Calculated properties

Crystal	Symmetry	Case	Functional	Remark	Formation energy [eV per atom]
Ca3BeGe6	Pm	-	r2SCAN meta-GGA	-	-0.26
monoclinic ordered MgSiSb0.5P0.5As	C2	-	HSE06 hybrid DFT	doubtful: it includes the strain energy of another functional's geometry	-0.34
Ta2MoSi2C5	P3m1	P3m1 order with 0% unlike pairs	PET-OMAD-S (machine-learned potential)	-	0.07
rhombohedral Co10MoAl	R-3	-	DFT (PBEsol)	-	-0.04
rhombohedral CrKSe2	R-3m	-	DFT (PBEsol)	-	-0.79
EuPt4Ag	F-43m	-	r2SCAN meta-GGA	not the ground state	-0.66
trigonal TlAg2RbSe2	P-3m1	P-3m1-type order, 62% pairs of dissimilar atoms	r2SCAN meta-GGA	-	-0.56
trigonal YCa2O3	P-3m1	-	TM	-	-3.02
hexagonal Cu4Zr3SiGe	P-6	-	vdW-DF-C09	doubtful: it includes the strain energy of another functional's geometry	-0.54
triclinic C5H4P2O3Te2	P-1	-	r2SCAN+D3(BJ)	doubtful: it includes the strain energy of another functional's geometry	-0.03
Sn2CdS3	I4/mmm	-	rVV10	-	-0.60
cubic copper thiophosphate	P-43m	-	GAM	-	-0.17